Simulation summary

HSE06 predicts that SrLu2HfO6 (space group R-3) (+1% biaxial strain in the (0001) plane) has an average electron effective mass of 0.44 mₑ.
GLLB-SC predicts that SO₂ (space group Aea2, no. 41) (at 2 GPa) has an average electron effective mass of 2.42 mₑ.
AM05 gives PbZn2O3 (space group Immm) (at 5 GPa) an average electron effective mass of 0.90 mₑ.
r²SCAN gives Mg2Cd3S3Se2 (space group Imm2) (+0.5% uniaxial strain along [001]) an average electron effective mass of 0.19 mₑ.
HLE17 gives Zn₂BeMgTe₄ (space group P3m1, no. 156) an average electron effective mass of 0.19 mₑ.
PBEsol gives LaYNa₂Te₄ (space group P2/m, no. 10) (remark: doubtful) an average electron effective mass of 0.45 mₑ.
PBEsol gives TiZrMg₂O₆ (space group P4/mmm, no. 123) an average electron effective mass of 0.28 mₑ.
mBJ gives KNa₄I₅ (space group R3̄m, no. 166) (at the lattice parameters of Na₄AgI₅) an average electron effective mass of 0.35 mₑ.
HSE06 gives C₂₆H₁₈N₄Ni (space group Cmc2₁, no. 36) (at 3 GPa) an average electron effective mass of 1.55 mₑ.
r2SCAN+D3(BJ) gives Sn3PtS2Se6 (space group P2/m) an average electron effective mass of 0.46 mₑ.
LDA gives C₁₈H₈N₄O₂ (space group C2/m, no. 12) (remark: doubtful) an average electron effective mass of 1.20 mₑ.
r2SCAN+D3(BJ) predicts that AlAsSiS (space group P3m1, no. 156) (under biaxial strain of -1% in the (0001) plane) has an average electron effective mass of 0.52 mₑ.